the O interstitial in the (011) twin boundary of TiSi2 with the C54 structure (one impurity atom per 1.13 nm², a being the shortest cell edge and c the longest) was studied in r2SCAN meta-GGA (remark: not checked against measurements), where its solute-induced change in the work of separation per solute atom in the Rice-Wang model, solute staying where cleavage leaves it (negative = embrittling) equals -2.76 eV, its change in work of separation per area, solute retained at the site exposed by cleavage equals -0.39 J m-2 and its E_seg^FS of an interstitial solute from bulk TiSi2, solute kept at its as-cleaved position (negative = bound) equals -3.55 eV.
Within r2SCAN+rVV10, the etch step (*O)3Si(OH) + H2O(g) → (*O)2Si(OH)2 + *OH (H2O breaking the Si-O back bond, with a neighbouring group of the surface as the proton's relay) on SiO2 (amorphous, OH surface density 4.1/nm²) (scission of the 1.65 Å bond at the Si with starting Si-O bonds of 1.59, 1.62, 1.64 and 1.65 Å, in-plane cell area 1.45 nm²) (remark: one patch of a glass that a learned potential made; one site of one small amorphous model; the surface is metastable, as it has a lower form) is found to have a change in zero-point energy from the adsorbed reactant to the transition state of -0.12 eV, a zero-point energy correction to the TS energy with respect to the isolated reactants of -0.02 eV, a zero-point energy term in the adsorption energy of the pre-reaction complex of 0.1 eV and a zero-point vibrational energy (ZPVE) contribution to the reaction energy from isolated reactants to product of 0.06 eV.
Pd_Hf in ferroelectric orthorhombic hafnium(IV) oxide was studied in r2SCAN meta-GGA (remark: the spin is unsure), where its Pd local moment for q = +1 (PAW sphere) equals 0.11 μB, its Pd local moment for q = -1 (PAW sphere) equals 0.62 μB and its Pd local moment for q = -3 (PAW sphere) equals 0.79 μB.
Within ωB97M-V//ωB97X-D3(BJ), gas-phase cleavage of the parent ion ClO3F⁺ into the fragment ion ClO3⁺ and atomic F (remark: not checked against measurements) is found to have an energy of dissociation at 0 K of 0.89 eV.
Within ωB97X-D3(BJ), the product complex of the gas-phase silylation Mo((CH3)3CN)2(N(CH3)2)2 + SiH4 → Mo((CH3)3CN)2(N(CH3)2)(SiH3) + HN(CH3)2 (singlet) is found to have a H–N distance (bond formed in the reaction) of 1.01 Å and a H–N Mayer BO (bond made in the reaction) of 0.94.
Within ωB97X-D3(BJ), gaseous Al(iPr) (name: isopropylaluminium) is found to have a ZPVE of 2.502 eV.
Within RPBE//rev-vdW-DF2, B13N2 in R-3m (remark: not checked against measurements; has imaginary modes; its phonons are doubtful) is found to have a harmonic-phonon reaction enthalpy for formation from α-boron and N2 gas (298 K, 1 bar) of -0.150 eV/atom.
wurtzite Al0.67Sc0.33N with 8.33% B on the cation sublattice (0% biaxially strained (0001) film, disorder represented by a single Al28Sc16B4N48 SQS, concerted polarization flip through the flat-layered hexagonal structure) was studied in r2SCAN+rVV10 (remark: not checked against measurements), where its activation barrier for ferroelectric switching equals 203.1 meV per formula unit and its energy difference between the reversed and initial states at fixed dopant positions equals 23.2 meV per formula unit.
The reaction [C4H9S]* + AlCl3 → Cl* + [C4H9S]AlCl2 at a full inhibitor layer of butanethiol (bound by BuSH → C4H9S* + ½ H2; 5.7 per nm²) on bare ruthenium(0001) (1.57 nm² supercell, gas pressure 10 Pa) was studied in transition-state theory on r2SCAN+rVV10 (remark: not checked against measurements; the separated products may be too high; with estimated vibrations), where its Arrhenius activation energy for product desorption into the gas phase at 250 °C equals 0.69 eV, its log10 of the frequency factor for desorption of the gaseous product in s⁻¹ at 250 °C equals 19.2 and its log10 k_des (k_des in s⁻¹) for the gaseous product at 250 °C equals 12.6.
GeH4 adsorbed on a-Si3N4 surface bearing 4.3 NH2 groups and 4.3 NH groups per nm² (1.16 nm² supercell, gas pressure 10 Pa) was studied in transition-state theory on HSE06-D3(BJ)//r2SCAN+rVV10 (remark: not checked against measurements; one patch of a glass that a learned potential made; the slab has a lower form), where its log10 of the equilibrium fractional coverage of the molecular (non-dissociated) precursor state at 250 °C, ignoring its reactions equals -6.8.
Within rev-vdW-DF2//r2SCAN+rVV10, the reaction Ru(dmbd)(CO)3 → Ru(dmbd)(CO)2* + CO* (Ru(dmbd)(CO)3 = tricarbonyl(2,3-dimethylbutadiene)ruthenium) at a full inhibitor layer of butanal (bound by butanal → C4H7O* + ½ H2; 5.6 per nm²) on clean (100) surface of TiN (in-plane cell area 1.78 nm²) (remark: not checked against measurements; a higher saddle may lie on the way; from a constrained structure, not a true saddle; the inhibitors move aside, over an unknown barrier; the true top may be higher) is found to have a TS energy relative to separated reactants of 2.76 eV, an energy barrier with respect to the adsorbed state of 3.33 eV and a ΔETS = ETS(with inhibitor) − ETS(without inhibitor), best site on each surface of 3.32 eV.
a Pca2_1 Hf0.5Zr0.5O2 (111) slab in vacuum (5 cation layers) (spontaneous polarization along c, Hf and Zr on alternating atomic planes, 2:1 F-for-O exchange, 4 O replaced per 45 Å² of each surface) was studied in LDA on r2SCAN+rVV10 geometries (remark: not checked against measurements; includes the effect of the field from its faces' net charge), where its slab excess energy over the bulk crystal and isolated HF and H2O at 0 K, divided by the combined area of both faces equals -0.944 J m-2, its excess energy over the bulk monoclinic (P21/c) polymorph and free HF and H2O molecules at 0 K equals -224.1 meV per cation and its reaction energy ΔEr of the pristine film with HF, releasing H2O, per O replaced by 2 F (negative if favourable) equals -1.795 eV.
Within HISS, Au_Ga in zinc-blende gallium monophosphide in F-43m (total magnetization (μB): 1 for q = -1, 0 for q = -2) is found to have a total mass-weighted distortion ΔQ (-1/-2) of 2.07 amu^½ Å and a largest atomic displacement between the -1 and -2 charge states of 0.08 Å.
An O atom (bonded to 2 In and 1 Ga; 3.07 Å from the defect) at interstitial H (charge -1; as H on metal; nearest metals In at 1.8 Å, Ga at 2.7 Å, In at 2.8 Å, Ga at 2.9 Å and Ga at 3.1 Å) in a-In-Ga-O (cation ratio In:Ga = 1:1) was studied in LAK on r2SCAN geometries (remark: such values missed their lab check; a learned potential made the glass; usually not the lowest form at this charge), where its C_Q(¹⁷O) equals 5.07 MHz.
Within rev-vdW-DF2, Ni(CO)2 on (010)-oriented NiSi with a mixed Ni/Si terminating layer (crystal axes chosen so that b < a < c) is found to have a net adsorbate charge (Bader partitioning of the electron density) of -0.32 e, a ΔΦ upon adsorption (1 adsorbate per 1.16 nm²) of 0.18 eV and a highest unscaled harmonic adsorbate frequency ω_max of 2031 cm^-1.
Within r2SCAN+rVV10, the etch step (*C)3SiH + HF(g) → (*C)3SiF + H2(g) (HF replacing H) on H-terminated 4H-SiC(0001) (one H per surface Si atom) (A_cell = 0.98 nm²) (remark: not checked against measurements; on the hexagonally stacked one of this polytype's two terraces) is found to have an E_ads of the reactant (negative if bound) of -0.12 eV, a reaction energy from separated reactants to separated products of -1.39 eV, a relative energy of the adsorbed product state (separated reactants = 0) of -1.41 eV and an energy required to desorb the volatile reaction product of 0.03 eV.
a bilayer of WSSe (S-W-Se from the bottom) on WSe2 in AbA BcB stacking (sites lettered from the bottom, anions in capitals, strained to a common lattice) was studied in optB86b-vdW (remark: not checked against measurements), where its electrostatic potential offset between vacuum plateaus (top minus bottom) equals 573.9 mV, its rigid-layer shear mode frequency equals 16.4 cm^-1 and its layer-breathing mode (LBM) frequency for rigid layers equals 26.5 cm^-1.
A Ga atom (neighbours O at 1.88, 1.89, 1.94, 1.95 and 1.99 Å; nearest metal Ga at 2.90 Å; 2.34 Å from the defect) at interstitial H (charge 0; as H on metal; nearest metals Ga at 1.8 Å, Ga at 2.3 Å, Ga at 2.7 Å, Ga at 3.0 Å and Ga at 3.0 Å) in amorphous Ga2O3 was studied in LAK on r2SCAN geometries (remark: a learned potential made the glass; this form is never the stable one in HSE06), where its site-projected s spin magnetisation (PAW sphere) equals -0.002 electrons, its α minus β p-electron population in the atom's PAW sphere equals -0.001 electrons and its d-projected spin population within the atomic PAW sphere equals 0.004 electrons.
A Ga atom (neighbours O at 1.82, 1.82 and 1.82 Å; nearest metal Zn at 2.97 Å; 1.83 Å from the defect) with the most spin in its sphere at an O vacancy (charge +1; the missing O was bonded to 1 Ga and 3 Zn; nearest metals Ga at 1.8 Å, Zn at 1.9 Å, Zn at 2.3 Å, Zn at 2.7 Å and Zn at 3.0 Å) in amorphous In-Ga-Zn-O (In:Ga:Zn = 1:3:6) was studied in LAK on r2SCAN geometries (remark: not checked against measurements; a learned potential made the glass; the isotropic part lacks core polarization; this form is never the stable one in HSE06), where its A_iso(⁶⁹Ga) equals 1081 MHz, its ⁶⁹Ga hyperfine tensor principal component with the smallest absolute value equals 1018 MHz, its ⁶⁹Ga hyperfine principal value (intermediate in magnitude) equals 1020 MHz and its ⁶⁹Ga hyperfine tensor eigenvalue of greatest magnitude equals 1205 MHz.
the third intermediate in the aqueous cleavage of the Ge-O bond of Ge(OH)3-OSi(OH)3 (a cluster model of SiGe's oxide) by water (3 further explicit waters, in pure water, associative path; at this point: adduct) was studied in B3LYP-D4/C-PCM, where its length of the Ge–O bond to the leaving group equals 2.109 Å.
Within r2SCAN+rVV10, HBr adsorbed on Ge(100)-(2×1), with one Cl on each dimer atom (coverage 0.78 per nm², intact) is found to have a Bader net charge on the adsorbed molecule or its fragments of 0.01 e and a vacuum-level change caused by the adsorbate of 0.18 eV.
Within B2GP-PLYP-D3(BJ)//ωB97X-D3(BJ), the gas-phase dissociation ZnMe(iPr) → ZnMe + iPr (remark: not checked against measurements) is found to have a bond dissociation energy D_0 of 2.61 eV.
Within B3LYP-D4/C-PCM, TS2 of Si-N scission by HF(aq) (silicon nitride modeled as the cluster Si(NH2)2(OH)-N(SiH3)2) (3 further explicit waters, etchant at 1 mol/L, associative path; at this point: H transfer) is found to have a length of the Si–N bond to the leaving group of 1.754 Å and a modulus of the imaginary frequency ωi of 1006 cm^-1.
the reaction SiH2F(a) → SiH2(a) + F(a) on RhSi(011) in the MnP structure with Si termination (axes b < a < c) was studied in r2SCAN+rVV10//rev-vdW-DF2 (remark: the same calculation in rev-vdW-DF2 missed its lab check), where its energy barrier for the surface reaction from the adsorbed initial state equals 0.24 eV.